Formula, Space group, Case, Method, ΔHf [eV/atom], experiment
orthorhombic ScGaS3, Cmc21, -, r²SCAN, -1.50, -
delafossite YCuO2, R-3m, -, r²SCAN+U, -2.67, -
Si39C41, C2, -, r²SCANh, -0.27, -
tetragonal AgNbO3, P4mm, -, r²SCAN+rVV10, -2.09, -
Hg2ScIn3Sn2S12, C2/m, -, r²SCAN+rVV10, -0.76, -
Bi2S, P-3m1, -, r²SCAN+rVV10, -0.21, -
tetragonal FeCo4Al3, P4/mmm, -, r²SCAN, -0.44, -
tetragonal ZnGa4As4Te, I-4, -, r²SCAN, -0.42, -
trigonal Na2Mo6Se3S3, P-3, -, r²SCAN+rVV10, -0.79, -
monoclinic Ba2AsF, P21/c, -, HSE06+D3, -2.36, -
monoclinic SrTaN2, P21/m, -, r²SCAN+rVV10, -1.29, -
tetragonal Nb2Si, I4/mcm, -, r²SCAN, -0.63, -
rhombohedral In2O3, R-3, -, r²SCAN, -1.81, "In2O3 (cubic, Ia-3): formation enthalpy = -925.79 kJ/mol (298.15 K)"
monoclinic CsLa4Ni9ZnGe10, Cc, -, r²SCAN, -0.58, -
orthorhombic Cs2SiSb2, Pccn, -, r²SCAN+rVV10, -0.46, -
LiMn11Ge11O33(CO3), P1, -, HSE06, -1.81, -
orthorhombic CrAlSb2, Imm2, -, HSE06+D3, -0.10, -
hexagonal Lu4Ni3Si3I, P63/mmc, -, r²SCAN, -0.89, -
orthorhombic Sn, Cmmm, -, r²SCAN+rVV10, 0.10, "Sn (grey tin, Fd-3m): formation enthalpy = -2.09 kJ/mol (298 K, relative to white tin)"
PtSbAs, Pnma, -, LDA, -0.38, -
rhombohedral MgMo6O12, R-3, -, r²SCAN, -2.06, -
monoclinic BiMg2ScMo6O24, P21, -, r²SCAN, -2.22, -
orthorhombic Y4Sc3Pd4, Cmc21, nonmagnetic calculation, r²SCAN, -0.59, -
La2SiC, P21/m, -, r²SCAN, -0.42, -
monoclinic ZnAl6As4Se4, Pm, -, r²SCAN+rVV10, -0.76, -
orthorhombic GeV2O5, Cmcm, -, r²SCAN, -2.29, -
monoclinic Cr8PaTiSn7As7O48, C2, -, r²SCAN+U, -2.01, -
monoclinic NaH2PO4, P21/c, -, r²SCAN, -1.92, formation enthalpy = -1536.8 kJ/mol (298 K)
RuSb32O47, P1, -, r²SCANh, -1.32, -
tetragonal TaWCoPb, P4/nmm, -, r²SCAN, 0.01, -
Ca7Ge2S6, R-3m, -, r²SCAN+rVV10, -2.10, -
tetragonal ZrFe2Si2, I4/mmm, -, r²SCAN, -0.56, -